{"compound": "amorphous InGaZnO4 (cooled at 270 K/ps)", "system": "In atom (with a share of the trapped electrons; neighbours O at 2.22, 2.32 and 2.52 Å; nearest metal Zn at 3.06 Å; 3.89 Å from the defect) at interstitial H (charge -1; as a hydroxyl; nearest metals Zn at 2.4 Å, Ga at 2.4 Å, Ga at 2.8 Å, Ga at 3.4 Å and Ga at 3.6 Å)", "method": "r2SCAN", "remark": "such values missed their lab check, which had only other elements; a learned potential made the glass; metals trap two of the electrons, and in HSE06 such forms are almost never as stable as charge +1; includes a lasting rearrangement of the glass", "quadrupole coupling C_Q of ¹¹⁵In [MHz]": -266, "field-gradient asymmetry η": 0.51}